Relaxed structures from a DFT study of interstitial H near the interface of HfSiO4 on Si(001)

They can include metastable forms and reference structures, such as a clean host or a free molecule. Learned potentials proposed many of the starting structures, and made any amorphous part.

A periodic cell (H9Hf38O176Si246, charge -1), relaxed in HSE06:
469
Lattice="10.8885 10.8885 0 -10.8885 10.8885 0 -1.2979 0.0441 32.6726" pbc="T T T"
O 1.196 3.939 0.098
O 3.602 6.822 0.102
O 1.195 14.826 0.096
O 3.601 17.711 0.097
O -1.634 12.318 0.166
O 9.255 12.317 0.163
Si 4.829 5.774 0.449
Si 4.83 16.664 0.442
Si 0.248 5.227 0.476
Si -5.259 10.248 0.453
Si 5.63 10.248 0.458
Si 0.249 16.116 0.473
Si -3.458 8.661 0.642
Si 7.429 8.66 0.642
Si -2.775 13.391 0.641
Si 8.114 13.39 0.638
Si 2.553 7.928 0.735
Si -0.533 11.236 0.712
Si 10.356 11.235 0.708
Si 2.553 18.818 0.731
Si 2.278 2.889 0.764
Si 2.277 13.777 0.763
Si -1.561 4.184 1.741
Si -1.559 15.074 1.741
Si -4.437 6.877 1.799
Si 6.453 6.877 1.802
Si -4.398 12.13 1.769
Si 6.492 12.13 1.769
Si 3.848 4.153 1.911
Si -7.04 9.529 1.86
Si 3.849 9.528 1.864
Si -1.701 9.577 1.899
Si 9.189 9.576 1.895
Si 3.848 15.044 1.906
Si 1.044 1.415 2.06
Si 1.108 6.729 2.071
Si 1.045 12.305 2.061
Si 1.109 17.619 2.067
Si -2.999 5.494 3.096
Si -2.998 16.382 3.098
Si -0.328 8.178 3.231
Si -8.414 10.885 3.238
Si 2.475 10.886 3.239
Si -5.69 13.574 3.156
Si 5.197 13.577 3.152
Si -0.327 19.066 3.228
Si -0.308 2.851 3.298
Si -5.76 8.153 3.287
Si 5.129 8.152 3.289
Si -3.032 10.922 3.29
Si 7.859 10.92 3.287
Si -0.308 13.741 3.299
Si 2.512 5.431 3.392
Si 2.513 16.32 3.389
Si -4.321 14.976 4.498
Si 6.566 14.977 4.496
Si -1.695 6.821 4.568
Si -4.385 9.536 4.623
Si 1.085 9.528 4.572
Si 6.507 9.536 4.621
Si -7.075 12.275 4.578
Si -1.662 12.32 4.607
Si 3.814 12.279 4.576
Si 9.227 12.317 4.606
Si -1.692 17.711 4.567
Si 1.085 20.415 4.571
Si 1.086 4.105 4.687
Si 3.827 6.829 4.702
Si 1.087 14.996 4.687
Si 3.826 17.718 4.701
Si -0.271 10.924 5.918
Si 10.618 10.922 5.917
Si -5.664 16.317 5.943
Si 5.222 16.318 5.942
Si 2.45 2.711 5.982
Si -0.309 5.493 5.959
Si -3.02 8.171 5.967
Si 2.427 8.202 5.987
Si 7.871 8.172 5.966
Si -5.739 10.916 5.962
Si 5.154 10.92 5.956
Si 2.451 13.602 5.981
Si -3.009 13.664 5.959
Si 7.878 13.662 5.953
Si -0.307 16.384 5.961
Si 2.426 19.089 5.988
Si -1.647 4.116 7.324
Si -4.354 6.8 7.341
Si 1.057 6.84 7.314
Si -7.098 9.563 7.339
Si -1.632 9.555 7.276
Si 3.796 9.571 7.329
Si -9.808 12.244 7.331
Si 1.079 12.249 7.33
Si -4.368 12.285 7.299
Si 6.523 12.285 7.299
Si -7.06 14.983 7.295
Si -1.643 15.01 7.328
Si 3.828 14.985 7.297
Si -4.351 17.69 7.341
Si 1.057 17.73 7.321
Si -1.63 20.443 7.278
Si 2.447 5.469 8.63
Si -3.001 10.907 8.634
Si 7.893 10.909 8.636
Si 2.448 16.358 8.635
Si -0.284 2.74 8.673
Si -2.993 5.455 8.71
Si -5.733 8.18 8.682
Si -0.287 8.205 8.66
Si 5.16 8.19 8.672
Si -8.453 10.907 8.714
Si 2.441 10.91 8.706
Si -5.713 13.639 8.667
Si -0.281 13.633 8.677
Si 5.177 13.638 8.666
Si -2.99 16.35 8.716
Si -0.287 19.096 8.669
Si -1.661 1.371 10.02
Si 1.107 4.11 10.001
Si -7.112 6.819 10.034
Si -1.629 6.846 10.027
Si 3.777 6.834 10.014
Si 1.075 9.53 10.039
Si -4.344 9.55 10.018
Si 6.549 9.553 10.018
Si -7.06 12.289 10.024
Si -1.671 12.267 10.014
Si 3.827 12.291 10.024
Si 1.109 15.003 10.01
Si -1.629 17.742 10.04
Si -4.372 4.092 10.057
Si -9.818 9.529 10.056
Si -4.371 14.984 10.056
Si -0.306 10.897 11.348
Si -3.03 2.7 11.408
Si -5.742 5.472 11.395
Si -0.247 5.485 11.35
Si -8.459 8.169 11.427
Si -2.997 8.182 11.394
Si 2.428 8.171 11.415
Si -11.191 10.902 11.378
Si -5.698 10.927 11.373
Si 5.189 10.926 11.368
Si -3.039 13.588 11.415
Si -8.396 13.673 11.366
Si 2.496 13.672 11.376
Si -5.74 16.387 11.371
Si -0.247 16.376 11.36
Si -2.993 19.088 11.41
Si -1.63 4.114 12.644
Si -9.76 12.265 12.633
Si 1.102 12.27 12.612
Si -1.64 15.009 12.647
Si -4.387 6.833 12.743
Si -7.044 9.556 12.707
Si -1.647 9.554 12.748
Si 3.836 9.562 12.7
Si -4.388 17.733 12.742
Si 1.074 6.804 12.799
Si -4.404 12.243 12.841
Si 6.492 12.242 12.828
Si -7.059 15.044 12.767
Si 3.832 15.014 12.813
Si 1.076 17.691 12.811
Si -1.645 20.448 12.792
Si -0.219 2.757 13.913
Si -0.239 13.638 13.911
Si -3.028 5.4 14.016
Si -8.418 10.926 14.013
Si 2.445 10.935 13.984
Si -3.029 16.308 14.022
Si -5.713 8.234 14.124
Si -0.323 8.173 14.126
Si 5.174 8.253 14.124
Si 2.476 5.481 14.176
Si -3.036 10.813 14.168
Si 7.852 10.864 14.195
Si 5.158 13.635 14.221
Si -5.767 13.68 14.181
Si 2.477 16.368 14.196
Si -0.302 19.069 14.156
Si -1.6 12.31 15.242
Si -1.567 1.444 15.269
Si 1.072 4.04 15.395
Si -1.798 6.825 15.401
Si -9.702 9.545 15.392
Si 1.148 9.558 15.359
Si 1.052 14.925 15.387
Si -1.789 17.72 15.417
Si -4.271 4.071 15.546
Si -7.024 6.885 15.53
Si 3.862 6.88 15.524
Si -7.201 12.31 15.478
Si 3.668 12.279 15.486
Si -4.292 14.97 15.522
Si -4.365 9.461 15.663
Si 6.526 9.494 15.67
H -4.346 12.286 16.136
Si -0.49 5.306 16.547
Si -0.143 11.075 16.547
Si -11 11.073 16.555
Si -5.425 11.35 16.623
Si -0.524 16.156 16.562
Si -5.261 5.866 16.679
Si -5.253 16.77 16.677
Si -2.518 2.965 16.774
Si 2.732 8.536 16.798
Si 4.892 10.794 16.807
Si -2.568 13.816 16.75
Si -3.559 7.53 16.87
Si -8.112 8.536 16.852
Si -8.866 13.33 16.87
Si 1.993 13.328 16.859
Si -3.553 18.437 16.878
O -1.513 4.201 17.203
O -1.56 15.05 17.171
O 0.891 12.146 17.294
O -9.978 12.155 17.3
O 3.836 9.651 17.497
O 0.307 6.189 17.648
H -0.9 10.329 17.581
H -0.889 21.228 17.584
O -7.136 9.588 17.668
O 0.249 16.959 17.721
O -2.682 2.066 18.092
H -5.642 5.492 18.064
O 5.341 11.701 18.103
O -2.669 12.938 18.094
H -5.642 16.397 18.06
O -5.506 11.81 18.189
O 2.016 18.907 18.209
O 2.066 8.221 18.258
O 2.326 13.848 18.352
O -8.54 13.862 18.359
O -3.242 7.521 18.479
O -3.253 18.44 18.49
Hf 0.58 7.166 19.286
Hf 0.574 18.012 19.302
O 3.142 11.537 19.616
Si -6.12 11.91 19.65
Si 4.772 11.893 19.599
Hf -7.659 9.401 19.667
O -7.743 11.571 19.676
O -0.974 8.563 19.761
O -11.221 11.348 19.818
O -0.313 11.341 19.826
O -0.958 19.434 19.78
Hf -2.057 1.731 19.95
Hf 3.187 9.424 19.88
Hf -2.06 12.611 19.947
O -1.069 5.887 20.006
Hf -9.353 12.999 20.003
Hf 1.502 12.998 19.989
O -1.125 16.761 20.034
O -6.784 7.716 20.099
O 4.15 7.744 20.055
O -0.124 3.256 20.152
O -9.58 9.267 20.211
O 5.07 13.345 20.215
O -0.138 14.149 20.17
O 1.954 6.26 20.285
O 1.266 9.215 20.326
O -3.361 11.265 20.311
O 7.486 11.298 20.302
O -5.809 13.345 20.31
O 4.301 15.944 20.263
O -6.541 15.952 20.269
Hf -2.648 7.292 20.353
O 1.898 17.117 20.383
Hf -2.645 18.193 20.362
O -2.562 3.647 20.45
Si -0.231 9.844 20.494
O -5.685 10.543 20.473
O 5.188 10.546 20.47
O -2.586 14.51 20.471
Si -0.189 20.734 20.463
Si -1.17 4.391 20.72
Si 3.515 6.39 20.714
Si -1.205 15.271 20.745
Si 3.471 17.262 20.759
Si -6.656 14.534 21.038
Si 4.229 14.514 21.005
O -8.202 14.109 21.106
O 2.694 14.056 21.094
O -3.305 8.978 21.257
O 7.592 9.003 21.275
Si -4.275 10.362 21.434
Si 6.613 10.373 21.436
O -3.834 6.225 21.651
O -3.841 17.133 21.674
O 1.374 11.843 21.889
O -9.511 11.858 21.899
O -0.559 20.781 22.032
O -1.573 1.648 22.104
O -7.721 9.769 22.101
O 3.157 9.771 22.05
O -0.624 9.907 22.053
O -1.56 12.547 22.115
O -0.923 4.738 22.292
O -7.282 6.577 22.337
O 3.597 6.622 22.29
O -1.604 7.36 22.344
O -0.96 15.621 22.317
O -1.608 18.259 22.361
O -6.01 14.805 22.535
O 4.897 14.765 22.494
O 5.724 9.248 22.602
O -5.141 9.255 22.611
O -3.979 11.462 22.647
Si -8.233 11.183 22.717
Si 2.651 11.189 22.714
O 6.905 11.452 22.659
O 3.812 12.245 22.937
O -7.092 12.269 22.95
Si -2.879 12.56 23.12
Si 8.007 12.556 23.122
Si -1.237 6.037 23.215
Hf -3.557 8.008 23.185
Si -1.244 16.934 23.232
Hf -3.556 18.898 23.191
Hf -4.348 5.058 23.312
Hf -6.799 8.236 23.289
Hf 4.122 8.206 23.332
Hf -11.078 11.276 23.293
Hf -0.2 11.285 23.303
Hf -4.335 15.934 23.335
O -3.573 3.1 23.372
O -3.558 14.002 23.369
O -5.151 6.964 23.873
O 5.72 6.97 23.894
O -2.642 5.886 24.047
O -8.831 7.996 24.034
O 2.074 7.995 24.04
O -9.067 10.917 24.105
O 1.83 10.898 24.094
O -2.65 16.804 24.072
O 0.032 6.192 24.181
Hf -6.338 13.583 24.209
Hf 4.573 13.576 24.197
O 0.03 17.072 24.19
O 8.897 11.88 24.347
O -1.997 11.882 24.352
O -3.038 9.121 24.67
O 7.833 9.131 24.672
Si 1.324 6.824 24.891
Si 1.323 17.711 24.892
O -0.253 20.909 24.945
O -0.249 10.034 24.955
O -5.217 12.218 25.023
O 5.656 12.194 25.03
O -5.271 4.385 25.169
O 2.419 5.673 25.236
O -6.942 9.204 25.172
O 3.949 9.221 25.186
O -5.262 15.282 25.184
O 2.418 16.559 25.233
O 3.013 14.017 25.329
O -7.886 14.02 25.353
Hf -9.171 9.441 25.708
Hf 1.72 9.442 25.718
Hf -2.044 10.32 25.793
Hf 8.85 10.322 25.79
Si 2.518 4.4 26.227
O 0.938 7.69 26.201
Si 2.523 15.28 26.213
O 0.942 18.576 26.204
Si -4.988 11.993 26.58
Si 5.9 11.988 26.587
Si -6.384 9.276 26.693
Si 4.505 9.28 26.709
O -3.458 11.562 26.926
O 7.434 11.565 26.923
O 1.073 15.15 26.947
O -1.071 1.18 26.966
O 1.067 4.278 26.958
O -1.073 12.069 26.97
O -5.26 8.175 27.075
O 5.621 8.169 27.081
O -5.846 10.74 27.068
O 5.05 10.737 27.098
Hf -5.18 4.426 27.203
O -9.699 10.642 27.206
O 1.19 10.646 27.209
Hf -5.181 15.314 27.217
O -5.262 13.386 27.315
O 5.63 13.388 27.31
O -1.914 9.19 27.421
O -1.916 20.078 27.417
O -7.74 9.117 27.541
O 3.143 9.118 27.547
O -7.304 15.51 27.461
O 3.587 15.499 27.451
O -3.265 4.719 27.741
O -3.265 15.607 27.746
Si -10.691 11.665 27.825
Si 0.195 11.665 27.829
O -9.77 12.901 28.411
O 1.115 12.9 28.416
O -5.708 6.144 28.645
Si -5.106 7.655 28.625
Si 5.782 7.655 28.634
Hf -2.491 11.982 28.681
Hf 8.4 11.985 28.679
O -5.706 17.033 28.66
Hf 0.589 4.091 28.796
Hf 0.592 14.981 28.787
O -1.329 3.208 28.892
Si -2.425 8.897 28.913
O -1.326 14.097 28.892
Si -2.424 19.788 28.91
Si -2.251 4.596 28.99
O -3.522 7.693 28.998
Si -2.248 15.484 28.993
O -3.522 18.585 29
O -0.931 5.604 29.076
O -7.365 11.73 29.08
O 3.521 11.733 29.086
O -0.929 16.493 29.072
O -11.484 11.189 29.19
O -0.598 11.187 29.193
O -3.051 10.269 29.484
O 7.841 10.272 29.482
O -5.999 8.557 29.601
O 4.889 8.562 29.605
Si -8.593 12.579 29.588
Si 2.293 12.582 29.593
O -5.64 14.7 29.568
O 5.247 14.7 29.565
Hf 3.676 5.039 29.713
O 1.607 5.71 29.663
Hf -7.55 9.775 29.675
Hf 3.337 9.779 29.684
Hf 3.677 15.929 29.705
O 1.609 16.601 29.651
O -1.101 8.504 29.835
O -3.714 12.967 29.792
O 7.173 12.967 29.788
O -1.098 19.393 29.83
O -9.287 8.781 29.935
O 1.6 8.783 29.94
O -8.491 14.192 29.898
O 2.396 14.195 29.897
O -3.17 4.551 30.332
O -3.167 15.439 30.336
Si -4.34 3.398 30.436
Hf 0.162 7.011 30.412
Si -4.338 14.288 30.439
Hf 0.166 17.901 30.406
O -9.325 11.557 30.619
O 1.562 11.557 30.623
Hf -10.707 10.098 30.748
Hf 0.18 10.098 30.752
O 3.966 5.385 31.605
O -7.042 10.26 31.579
O 3.844 10.262 31.585
O 3.966 16.277 31.596
O -0.949 6.096 31.745
O -0.944 16.984 31.741
H -4.326 8.304 31.949
H 6.558 8.303 31.948
O -4.761 14.078 31.975
O 6.126 14.076 31.972
O 0.407 8.419 32.069
O -11.923 10.785 32.074
O -1.037 10.783 32.078
O 0.408 19.308 32.065
H -9.217 13.123 32.336
H 1.672 13.123 32.336
